S on Ge's site next to interstitial H in diamond-cubic Ge [Fd-3m] (at the measured lattice, charge +1, atom: Ge with 1 S at 2.39 Å and 3 Ge at 2.43 to 2.47 Å, 2.4 Å from the defect) was studied in r2SCAN ΔSCF (remark: such values missed their lab check; one k-point can split like atoms by about 0.3 eV), where its initial-state contribution to the Ge 2p core-level shift relative to the perfect crystal equals 0.72 eV. The Ge-Se pair (Ge_Si–Se_Si) in Si (charge 0, atom: Ge with 3 Si at 2.36 to 2.37 Å and 1 Se at 2.68 Å, part of the defect) was studied in r2SCAN ΔSCF (remark: such values missed their lab check; one k-point can split like atoms by about 0.3 eV), where its Ge 2p BE shift due to initial-state effects, relative to the Ge-on-Si defect at q = 0 equals 0.33 eV. A Ge atom (bonded to 3 Si at 2.38 to 2.39 Å and 1 Ge at 2.42 Å; 3.7 Å from the defect's centre; 4.8 Å into the Si0.75Ge0.25 from the interface) at a Si vacancy (charge -1; spin moment 1 μB; 4.8 Å into the Si0.75Ge0.25 from the interface) in a stack of SiO₂ on strained Si₀.₇₅Ge₀.₂₅(001) lattice-matched in plane to Si was studied in PBEsol ΔSCF on HSE06 geometries (remark: atoms' shifts narrowly missed their lab check; one small model of the interface; the alloy is an ordered stand-in), where its contribution of initial-state effects to the germanium 2p XPS shift compared with the same atom without the defect equals -0.43 eV and its core-hole screening contribution to the Ge 2p shift with respect to the same atom in the absence of the defect equals -0.03 eV. The Zn interstitial (Znᵢ) in zincblende SiGe (an ordered alloy, charge +2, atom: Ge with 4 Si at 2.40 to 2.47 Å and 1 Zn at 2.82 Å, 2.8 Å from the defect) was studied in r2SCAN ΔSCF (remark: such values missed their lab check; one k-point can split like atoms by about 0.3 eV), where its initial-state contribution to the Ge 2p core-level shift relative to the perfect crystal equals 0.75 eV.